First-principles data

- H/Ge(100)-(2×1) (1 H per dimer atom) vs a-SiO2 (OH density 4.1 nm⁻²), initial uptake of BCl3 with no inhibitor, precursor pressure at the surface 10 Pa: transition-state theory on ωB97M-V//r2SCAN+rVV10 (no better than guessing on published processes) (remark: r2SCAN+rVV10 missed its lab check on sticking probabilities; first steps on ideal surfaces, not a film's selectivity; one patch of a glass that a learned potential made; the limits are for a further step that takes 1 s or no time; the slab has a lower form; this approach missed its lab check on selectivity) lower limit of log10 of the uptake rate on H-terminated Ge over that on SiO2 (400 °C) -12.8, lower limit of log10 of the uptake rate on H-terminated Ge over that on SiO2 (500 °C) -11.1, lower limit of log10 of the uptake rate on H-terminated Ge over that on SiO2 (600 °C) -9.7, upper limit of log10 of the uptake rate on H-terminated Ge over that on SiO2 (400 °C) -5.1, upper limit of log10 of the uptake rate on H-terminated Ge over that on SiO2 (500 °C) -4.4, upper limit of log10 of the uptake rate on H-terminated Ge over that on SiO2 (600 °C) -3.8